First-principles data

According to r2SCAN+D4, a (101)-oriented surface of Rb2TeCl2Br4 in I4/m (thickness t = 6.1 Å) has an ionization energy of 6.28 eV.